crystal  space group  method  ΔH_mix relative to CoNiP (P4/nmm) and CoNiAs (P4/nmm) [meV atom⁻¹]
Co4Ni4As3P  I4mm  r²SCAN+rVV10  6.677